First-principles data

PBEsol run on NbPt2Al3 in P4/mmm finished: density of states within about 0.2 eV of the Fermi level = 0.430 states/eV per atom, shear modulus (Hill average) = 56.43 GPa, Young's modulus (Hill average) = 153.4 GPa, elastic constant C11 = 236.8 GPa, elastic constant C12 = 152.8 GPa, elastic constant C13 = 156.7 GPa
r2SCAN run on Mn5Al2 in R-3m finished: density of states within about 0.2 eV of the Fermi level = 0.533 states/eV per atom, spin polarisation near the Fermi level = 4.29 %, largest spin moment on one atom = 3.500 μB
HSE06 run on TaNi3 in Pmmn finished: density of states within about 0.2 eV of the Fermi level = 0.386 states/eV per atom
HSEsol run on BaAu2 in P6/mmm (remark: doubtful) finished: density of states within about 0.2 eV of the Fermi level = 0.280 states/eV per atom, mean Fermi velocity = 7.210 10⁵ m/s